Simulation summary

r2SCANh predicts that NaGaH4 (I41/amd) has a total magnetic moment per atom of 0.00 μB per atom.
DFT-r2SCAN predicts that MnFe (Pmmn) has a total magnetic moment per atom of 0.00 μB per atom.
DFT-r2SCAN predicts that SrCuC (P-1) has a total magnetic moment per atom of 0.00 μB per atom.
r2SCAN+rVV10 gives W2Te3 (P-31c) a total magnetic moment per atom of 0.00 μB per atom.
DFT-r2SCAN gives Sr3ZrO5 (P1, no. 1) a total magnetic moment per atom of 0.00 μB per atom.
DFT-r2SCAN gives BaIrO4 (Pm, no. 6) a total magnetic moment per atom of 0.00 μB per atom.
r2SCAN+rVV10 gives SiTeSe (I2_12_12_1, no. 24) a total magnetic moment per atom of 0.00 μB per atom.
r2SCAN+rVV10 gives ZnTe (R-3, no. 148) a total magnetic moment per atom of 0.00 μB per atom.
DFT-r2SCAN predicts that Cu2Be2GeO5 (P2/c, no. 13) has a total magnetic moment per atom of 0.00 μB per atom.
r2SCAN+rVV10 predicts that LaAu2Sb2 (P4/nmm, no. 129) has a total magnetic moment per atom of 0.00 μB per atom.
r2SCAN+U predicts that DyNiPtO4 (P-1, no. 2) (remark: 4f moments left out; the magnetic order is undecided) has a total magnetic moment per atom of 0.08 μB per atom.
r2SCAN+U predicts that Ti3Ru2Ir3Si2O20 (Cmm2, no. 35) (remark: the magnetic order is undecided) has a total magnetic moment per atom of 0.04 μB per atom.